First-principles data

| formula | symmetry | system | functional | remark | formation energy [eV] |
|---|---|---|---|---|---|
| K2PbCr2O8 | R-3m | neutral O vacancy (site 2 of 2), 26-atom cell, from the pure elements | r2SCAN meta-GGA | doubtful | 2.98 |